First-principles data

crystal, symmetry, system, functional, remark, result
a-SiO₂ (4.1 OH/nm²), -, "reaction [C7H17NO2Si]H* + MoCl5 → [C7H17NO2Si]MoCl4* + HCl at a full inhibitor layer of (3-aminopropyl)triethoxysilane (bound by APTES + H* → SiC7H18NO2* + C2H6O; 1.4 per nm²), less one molecule per cell,, in-plane cell area 1.45 nm²", rev-vdW-DF2//r2SCAN+rVV10, not checked against measurements; one patch of a glass that a learned potential made; the slab has a lower form, "reaction energy before product desorption, relative to the separated reactants -0.33 eV"
"hydrogen-covered Si(001)-(2×1) surface, apart from the reaction site, with one germanium atom directly underneath that site", -, "reaction Ge2H6(g) → GeH3* + GeH3* (dissociative adsorption) at the two atoms of one dimer (bare Si and bare Si), in-plane supercell area 2.36 nm²", ωB97M-V//r2SCAN+rVV10, not checked against measurements, "pre-reaction adsorption energy, negative when bound -0.61 eV; energy of reaction, from isolated reactants to product -2.80 eV"
reaction Cu(hfac)(vtms)* → Cu(hfac)* + vtms* on Al-terminated θ-CuAl2(001) precovered with 15.9 Al per nm², -, "1.83 nm² cell, hfac: hexafluoroacetylacetonate, vtms: vinyltrimethylsilane, SiC5H12", harmonic transition-state theory on rev-vdW-DF2, "this method missed its lab check on clean surfaces' barriers; the surface itself rearranges; only an estimate, as no saddle converged; may be too fast, as any rise to the separated fragments isn't counted; further bonds break past the saddle", log10 of the reaction probability per gas-surface collision at 300 °C 0.0
2H-AlN, -, "interstitial C, charge 0, spin 1, about Cs symmetry, nucleus: N with 4 Al at 1.88 to 1.92 Å, 2.9 Å from the atom with the most spin", r2SCAN on HSE06 geometries, the ground state is unsure; in a test radical the isotropic part was over 25% off the all-electron value, a_iso(¹⁴N) 8.51 MHz; dipolar hyperfine coupling T of ¹⁴N (A∥ = A_iso + 2T) 1.21 MHz
Cl on O's site in amorphous In-Ga oxide (In:Ga = 2:1), -, -, HSE06 (relaxed in HSE06), "a learned potential made the glass; not checked against measurements; some sites trap no further electrons; some of its traps are shallow in r2SCAN, and may ionise in a larger cell", standard deviation of the (+1/-1) charge transition level over sites 0.30 eV
α-Si₃N₄, P31c, "K dopant on a Si site, substitutional on Wyckoff letter c (multiplicity 6), nitrogen coordination number 4, mean neighbour distance 1.74 Å", r2SCAN, the spin is unsure, unpaired-electron count n_unp at a net charge of 0 1; unpaired-electron count n_unp at a net charge of -1 0.0; unpaired-electron count n_unp at a net charge of -2 1; unpaired-electron count n_unp at a net charge of -3 0.0; μ_K in the PAW sphere at defect charge state q = 0 0.00 μB; μ_K in the PAW sphere at defect charge state q = -2 0.00 μB
gas-phase reaction Co(SiCl3)(CO)4 → Co(CO)4 + SiCl3, -, -, a collision-limit estimate on ωB97M(2)//PBE0-D3(BJ), not checked against measurements; far from the other functionals, log10 of an upper bound on the high-pressure rate constant in s⁻¹ at 200 °C -17.3; log10 of an upper bound on the high-pressure rate constant in s⁻¹ at 300 °C -10.7; log10 of an upper bound on the high-pressure rate constant in s⁻¹ at 400 °C -6.0
"Si(111) with a full layer of H, one on each top Si atom", -, "etch step H2O2(g) → H2O (near the surface, with no covalent bond to it) + O (on its neighbour Si and the site's own Si), with the surface's Si-Si (the named bond) parted (the first reaction of H2O2 near the Si-Si back bond of (*Si)2SiF2; once the site has reacted with 1 HF), 1.15 nm² slab cell", HSE06-D3(BJ)//r2SCAN+rVV10 with a ωB97M-V cluster correction, not checked against measurements, binding energy of the reactant on the surface before reaction (negative if bound) -0.30 eV; reaction energy referenced to the separated reactants -5.46 eV